Calculated properties

In4P3As (space group R-3m), -0.8% biaxial strain in the (10-10) plane
functional: DFT-PBEsol
volume: 21 Å3/atom

rock-salt LiF, under uniaxial strain of +1% in the [001] direction
functional: GW (G0W0@PBE)
calculated lowest direct band-gap energy E_dir: 13.23 eV
lab value: unstrained LiF (Fm-3m): band gap = 14.2 eV

anatase TiO2, under 9 GPa
functional: DFT-PBEsol
lowest optical-branch frequency at the BZ center (negative for an imaginary mode): 152.7 1/cm
average high-frequency dielectric constant: 6.711
long-wavelength index of refraction (isotropic average): 2.591
birefringence (ne − no): -0.138
lab value: TiO2 (anatase, I41/amd) at ambient pressure: electronic permittivity = 6.25 (single crystal, from square of refractive index), refractive index = 2.55 (in air), size of the birefringence = 0.073 (at 589 nm)

SrPbTi2O6 (space group I4mm)
functional: DFT-PBEsol
volume: 12 Å3/atom

WMo2N3 (space group P63/mmc), -2.4% biaxial strain in the (0001) plane, other dimensions held
functional: PET-OMat-S (machine-learned potential)
strain energy: 30.14 meV per atom
mean biaxial stress (tension positive): -21.20 GPa

ordered MgS0.5Te0.5 (space group P3m1), (11-20) in-plane biaxial strain of -1%
functional: DFT-PBEsol
strain perpendicular to the (11-20) plane: 1.093 %

Ga2NSb (space group P-4m2)
functional: PET-OMat-S (machine-learned potential)
remark: doubtful: the cell is unstable against strain in DFT
C11: 60.02 GPa
C12: 98.61 GPa
C13: 55.68 GPa
C33: 94.74 GPa
C44: 30.08 GPa

ordered Cd0.5Zn0.5S (space group P3m1), under uniaxial strain of +2% in the [11-20] direction
functional: PW91
harmonic mean of the directional hole effective masses: 0.406 mₑ
strain energy: 1.663 meV per atom
applied uniaxial stress (σ > 0 for tension): 1.122 GPa